near-interface Ge dangling bond with three O back-bonds at GeO2/Ge(001), 3.7 Å into the amorphous GeO2 from interface 2, total charge 0, reaction: Ge-H + HCl → Ge-Cl + H2 by HISS + transition-state theory with a kT/h prefactor (remark: one path at one site in one model; not checked against measurements) -> common logarithm of the zero-point-corrected back-reaction rate in s⁻¹ at 125 °C -15.9, common logarithm of the zero-point-corrected back-reaction rate in s⁻¹ at 400 °C -3.9
Si dangling bond back-bonded to three Si atoms near the HfO2/Si(001) interface, 0.7 Å into the Si from interface 2, the lower (001) face of Si against HfO2, total charge 0, reaction: Si• + HF → Si-F + H by HSE06 + transition-state theory with a kT/h prefactor (remark: one path at one site in one model; the released atom ends up bonded, not free; more than one step, with one saddle converged; a carrier stays in the bands, so the reacting atoms have another charge; not checked against measurements) -> common logarithm of the zero-point-corrected back-reaction rate in s⁻¹ at 125 °C 0.0, common logarithm of the zero-point-corrected back-reaction rate in s⁻¹ at 400 °C 5.5